compound	case	functional	result
gaseous AlMe2(NH2)	name: amidodimethylaluminium	ωB97M-V//ωB97X-D3(BJ)	E(cation//cation) − E(cation//neutral) -0.65 eV
gaseous HfCp2Br	name: bromobis(cyclopentadienyl)hafnium	ωB97M-V//ωB97X-D3(BJ)	E(cation//cation) − E(cation//neutral) -0.06 eV; energy of the relaxed anion relative to the anion at the neutral geometry -0.12 eV
gaseous PbBr2	name: lead dibromide	ωB97M-V//ωB97X-D3(BJ)	E(cation//cation) − E(cation//neutral) -0.59 eV; energy of the relaxed anion relative to the anion at the neutral geometry -0.22 eV
gaseous MePO3H2	name: methylphosphonic acid	ωB97M-V//ωB97X-D3(BJ)	E(cation//cation) − E(cation//neutral) -0.83 eV
gaseous ZrF4(SMe2)	name: (dimethyl sulfide)tetrafluorozirconium	ωB97M-V//ωB97X-D3(BJ)	cation relaxation energy, E(relaxed) − E(at neutral geometry), for a cation in loosely bound fragments -1.16 eV
gaseous c-C4H6F2	name: 1,1-difluorocyclobutane	ωB97M-V//ωB97X-D3(BJ)	E(cation//cation) − E(cation//neutral) -1.12 eV
gaseous Pt(CO)2	name: dicarbonylplatinum	ωB97M-V//ωB97X-D3(BJ)	E(cation//cation) − E(cation//neutral) -0.13 eV; energy of the relaxed anion relative to the anion at the neutral geometry -0.14 eV
gaseous SnH2Br	name: bromodihydridotin	ωB97M-V//ωB97X-D3(BJ)	E(cation//cation) − E(cation//neutral) -0.92 eV; energy of the relaxed anion relative to the anion at the neutral geometry -0.67 eV